Simulation summary

r2SCAN meta-GGA run on Ca2InO(OH)3 [No. 156] finished: net magnetization = 0.0 μ_B/atom
r2SCAN+U run on Mg3VO4 [No. 13] finished: net magnetization = 0.0 μ_B/atom
r2SCAN+rVV10 run on Sc3SiB5 [No. 38] finished: net magnetization = 0.0 μ_B/atom
r2SCAN+U run on ZnMnMo3O8 [P63mc] finished: net magnetization = 0.0 μ_B/atom
r2SCAN+rVV10 run on Hg2SbF6 [No. 139] (remark: the magnetic order is undecided) finished: net magnetization = 0.1 μ_B/atom
r2SCAN+rVV10 run on Sm8Bi [No. 139] (remark: 4f moments left out; the magnetic order is undecided) finished: net magnetization = 0.1 μ_B/atom
r2SCAN meta-GGA run on BiSbO2S [No. 36] finished: net magnetization = 0.0 μ_B/atom
HSEsol run on ZnSi3P2 [No. 119] finished: net magnetization = 0.0 μ_B/atom
r2SCAN meta-GGA run on calcium metatantalate [No. 60] finished: net magnetization = 0.0 μ_B/atom
r2SCAN+rVV10 run on K4Pt [R-3m] finished: net magnetization = 0.0 μ_B/atom
r2SCAN meta-GGA run on half-Heusler LuPdSb [No. 216] finished: net magnetization = 0.0 μ_B/atom
r2SCAN+U run on CuHg3O4 [No. 14] finished: net magnetization = 0.0 μ_B/atom
HSE06+D3 run on copper(I) nitrate [No. 62] finished: net magnetization = 0.0 μ_B/atom
r2SCAN meta-GGA run on Zr3Sn5O16 [Cmmm] finished: net magnetization = 0.0 μ_B/atom
HSE06 hybrid DFT run on HgCd3In2As2S4 [No. 31] finished: net magnetization = 0.0 μ_B/atom
r2SCAN meta-GGA run on NaBi2Sb3O11 [No. 201] finished: net magnetization = 0.0 μ_B/atom
r2SCAN meta-GGA run on GaAl2Si2C2N3 [Imm2] finished: net magnetization = 0.0 μ_B/atom
r2SCAN meta-GGA run on Be6PN3 [No. 206] finished: net magnetization = 0.0 μ_B/atom
r2SCAN+rVV10 run on Li5Sr3Si4 [P-6] (remark: the magnetic order is undecided) finished: net magnetization = 0.0 μ_B/atom
r2SCAN meta-GGA run on KTaO2 [No. 160] finished: net magnetization = 0.0 μ_B/atom
r2SCAN+rVV10 run on α-tin monosulfide [No. 62] finished: net magnetization = 0.0 μ_B/atom
r2SCAN meta-GGA run on Au3ScO6 [No. 2] finished: net magnetization = 0.0 μ_B/atom
r2SCAN meta-GGA run on Ca2Th3BAs3 [No. 193] finished: net magnetization = 0.0 μ_B/atom
HSE06 hybrid DFT run on Ba2HfO4 [No. 139] finished: net magnetization = 0.0 μ_B/atom